Computed values

PBEsol predicts that WCrO6 (P4/nmm) has a N(E) within ~0.4 eV of EF of 0.121 states/eV per atom. rev-vdW-DF2 predicts that As4Te3 (R-3m) has a N(E) within ~0.4 eV of EF of 0.211 states/eV per atom. HSE06 predicts that HgSnBi2 (P4/mmm) has a N(E) within ~0.4 eV of EF of 0.441 states/eV per atom. BEEF-vdW gives LuSe2 (Pmmn) (+1.5% uniaxial strain along [100]) (remark: doubtful: the cells may differ in a second way, such as a distortion that only some of them made, so their differences needn't come from the stated change) a N(E) within ~0.4 eV of EF of 0.077 states/eV per atom. r²SCAN+D3(BJ) gives Mo2Re2S7Te (Pm) a N(E) within ~0.4 eV of EF of 0.489 states/eV per atom, a shear modulus (VRH average) of 33.26 GPa, a Hill Young's modulus EH of 81.41 GPa and a ν (Hill average) of 0.224. PBEsol gives NiPdAuZn3 (I4/mmm) (-1.5% biaxial strain in the (110) plane) a N(E) within ~0.4 eV of EF of 0.321 states/eV per atom, an energy relative to the unstrained structure of 3.019 meV/atom and an avg. in-plane stress (+ = tension) of -2.563 GPa. r²SCAN+SOC gives ordered Sr0.5Ca1.5RuGa (Cm) (+1.12% shear strain between [010] and [100]) a N(E) within ~0.4 eV of EF of 0.639 states/eV per atom. HSE06 gives ordered CaNiSi0.75Ge0.25 (R3) (+1.5% biaxial strain in the (0001) plane) a N(E) within ~0.4 eV of EF of 0.253 states/eV per atom, an energy relative to the unstrained structure of 3.626 meV/atom and an avg. in-plane stress (+ = tension) of 1.950 GPa. r²SCAN gives indium bismuthide (InBi) (P21/m) a N(E) within ~0.4 eV of EF of 0.470 states/eV per atom. HSE06 gives Y4Sb3Bi (Fmmm) a N(E) within ~0.4 eV of EF of 0.088 states/eV per atom. optB88-vdW gives ordered Hf0.75Zr0.25S1.25Te0.75 (P3m1) a N(E) within ~0.4 eV of EF of 0.279 states/eV per atom. PBEsol predicts that CsPdAu3C6N6 (P312) (remark: doubtful: the average over energy may be far from the value at the Fermi level itself, and can even change the other way) has a N(E) within ~0.4 eV of EF of 0.327 states/eV per atom. HSE06 gives Ba3La6CoIr2 (P-31m) a N(E) within ~0.4 eV of EF of 0.877 states/eV per atom. HSE06 predicts that Co5Al7 (Amm2) (remark: doubtful: the cells may be in different spin or electronic states, so their differences needn't come from the stated change) has a N(E) within ~0.4 eV of EF of 0.286 states/eV per atom, a spin polarisation near the Fermi level of -24.76 % and a max. atomic spin moment ms of 1.626 Bohr magnetons. r²SCAN predicts that ordered Zr0.5Ti0.5Co (Fm-3m) has a N(E) within ~0.4 eV of EF of 0.621 states/eV per atom, a spin polarisation near the Fermi level of 55.35 % and a max. atomic spin moment ms of 1.451 Bohr magnetons. PBEsol predicts that Sc2TiN3 (I4/mmm) has a N(E) within ~0.4 eV of EF of 0.227 states/eV per atom.